Simulation summary

w-AlN, Os(Al), charge -2, spin 3/2, about C3v symmetry, nucleus: Al with 4 N at 1.87 to 1.90 Å, 5.22 Å from the atom with the most spin, mean of 6 alike; HSE06; ²⁷Al quadrupolar coupling constant: 2.37 MHz; EFG asymmetry parameter η: 0.76; net unpaired spin inside the atomic Voronoi polyhedron: 0.003 electrons; local s-channel spin population (PAW-sphere projection): 0.001 electrons; net p-electron spin within the atom's projector augmented-wave sphere: 0.001 electrons
W2N (space group I41/amd), V migration by the interstitial mechanism; r2SCAN; Q_Bader(V), lowest-energy state: 0.64 e; local magnetic moment on V in the most stable configuration: 0 Bohr magnetons; defect-induced volume change upon relaxation, lowest-energy state: 19.7 Å^3; closest V-N contact in the lowest-energy structure: 2.11 angstrom; closest V-W contact in the lowest-energy structure: 2.21 angstrom
elementary step Al(CH3)2Cl* → Al(CH3)2* + Cl* over Al/Ir-terminated IrAl(110) with 3.9 Al adatoms per nm², simulation cell of 1.02 nm² in the surface plane; harmonic transition-state theory on RPBE//rev-vdW-DF2 (remark: it may split as it lands; may be too fast, as any rise to the separated fragments isn't counted); base-10 logarithm of the forward reaction rate constant in s⁻¹ at 200 °C: 10.4; base-10 logarithm of the forward reaction rate constant in s⁻¹ at 300 °C: 10.9; base-10 logarithm of the forward reaction rate constant in s⁻¹ at 400 °C: 11.3
amorphous In-Zn oxide (In:Zn = 2:1), Zn atom (bonded to 5 O; 2.73 Å from the defect) at interstitial H (charge +1; as a hydroxyl; nearest metals In at 2.5 Å, In at 2.6 Å, Zn at 2.7 Å, In at 2.8 Å and Zn at 2.9 Å); r2SCAN (remark: not checked against measurements; a learned potential made the glass; without the cell's charged background, about 0.2 eV higher per unit of positive charge; with the core hole its sign may differ); initial-state Zn 1s core-level binding energy shift relative to the Zn average in the defect-free film: 0.03 eV; initial-state contribution to the Zn 1s binding energy shift, referenced to the same atom with no defect present: 0.05 eV
a-InGaO (In:Ga = 1:2), O atom (bonded to 2 In and 1 Ga; 2.13 Å from the defect) at an O vacancy with one H 4.3 Å away (charge +1; as H on metal; the missing O was bonded to 1 In and 2 Ga; the metals nearest to the vacant site are Ga at 1.9 Å, In at 2.0 Å, Ga at 2.3 Å, In at 2.9 Å and Ga at 3.5 Å); HSE06 on r²SCAN geometries (remark: such values missed their lab check; a learned potential made the glass); ¹⁷O quadrupolar coupling constant C_Q: 4.20 MHz
fluorinated monoclinic HfO2(001) surface with 7.6 bridging F atoms per nm², C atom (bonded to H, 2 C and Hf; one of 5 alike) of intact adsorbed HfCp(NMe2)3, 0.95 nm⁻² coverage; r²SCAN on r²SCAN+rVV10 geometries (remark: one of several forms of this termination; the surface is metastable, as it has a lower form); Q_Bader of C (ground state): -0.19 e; Bader charge of C with the core hole (hole charge included): -1.30 e; number of electrons gained by the adsorbate on core-hole formation from Bader analysis, which overestimates the charge transfer: 0.15; spread of initial-state C 1s binding-energy shifts over like sites (maximum minus minimum): 0.15 eV
ferroelectric LiTaO3 (space group R3c), Be on Ta's site; r2SCAN; unpaired-spin count for q = +3: 0.0; unpaired-spin count for q = +2: 1; unpaired-spin count for q = +1: 0.0; unpaired-spin count for q = 0: 1; unpaired-spin count for q = -1: 0.0; unpaired-spin count for q = -3: 0.0
reaction Ni(tmeda)Cl2* → NiCl2* + tmeda* on Al-terminated Ni2Al3(10-11), tmeda: tetramethylethylenediamine; RPBE//rev-vdW-DF2 (remark: may be bound too weakly, as this method favours another spin; it probably has a faster way to split; no saddle, and the path may rise further); top of the proposed energy profile, referenced to the adsorbed reactant: 0.24 eV; maximum energy along the proposed reaction path, relative to the gas-phase reactant: -2.85 eV
O diffusion along the Σ17 (410)[001] symmetric tilt grain boundary in fcc Cu; PBEsol (remark: the same calculation in r2SCAN missed its lab check); segregation energy relative to the most stable site in bulk Cu (negative = favourable): -1.28 eV
cubic Sc2O3 (space group Ia-3), Mg on Sc's site next to N on O's site, in its lowest form at each charge; DD-r²SCAN (remark: the supercell may bias an open shell's anisotropy; not checked against measurements); lowest principal value of the elastic dipole tensor for q = +1, EF = E_VBM (positive = expansive): -5.7 eV; median eigenvalue of Pij for q = +1 and EF = Ev (positive = lattice expansion): 3.6 eV; largest eigenvalue of the defect force-dipole tensor at charge +1, with the Fermi level at the valence band edge (positive when the defect expands the lattice): 5.8 eV
SiH2Cl2 adsorbed on bare monoclinic WO3(001), coverage 0.92 per nm², intact; r²SCAN+rVV10 (remark: at best metastable, as a reacted form is lower in r2SCAN+rVV10); net atoms-in-molecules (Bader) charge on the adsorbate: 0.06 e; vacuum-level change caused by the adsorbate: -0.29 eV
clean GaN(10-10) surface, recoil ejection of Ga from the surface, recoil of an Ga lying 0.26 Å below the topmost atom (3 Ga-N bonds to the surface) at 25° to the outward normal, random open azimuth, 0.99 nm² supercell at 0 K; HSE06 on r²SCAN geometries (remark: not checked against measurements); energy required to fully detach neutral Ga without re-optimisation of any atomic positions: 9.19 eV